Simulation summary

When the ligand transfer F* + HCOOH → HCOO* + HF, which hands HCOO to a top Zr atom (originally bonded to 6 F) on (100) face of β-ZrF₄ (1.54 nm² cell) is calculated with r²SCAN+rVV10 (remark: the product has a lower form), the ZPVE correction to ΔE_rxn (separated products relative to separated reactants) is -0.09 eV.
We ran r²SCAN+rVV10 on the ligand transfer F* + AlCl(CH3)2 → Cl* + AlF(CH3)2, which hands Cl to a top Al atom (originally bonded to 5 F) on α-AlF3(01-12) at its fivefold site (1.92 nm² cell) (remark: the ligand ends on another atom) and found that its ZPVE correction to ΔE_rxn (separated products relative to separated reactants) is -0.01 eV.